CdGeO3 ilmenite in R-3, electrons by r2SCAN with spin–orbit coupling → Seebeck coefficient at 300 K (doping 1e+18 per cm³) -305 μV/K, Seebeck coefficient at 300 K (doping 1e+19 per cm³) -129 μV/K, Seebeck coefficient at 300 K (doping 1e+20 per cm³) -34 μV/K
BaAgTeF in #129, free carriers (electrons) by r2SCAN with spin–orbit coupling → Seebeck coefficient at 300 K (doping 1e+18 per cm³) -347 μV/K, Seebeck coefficient at 300 K (doping 1e+19 per cm³) -164 μV/K, Seebeck coefficient at 300 K (doping 1e+20 per cm³) -62 μV/K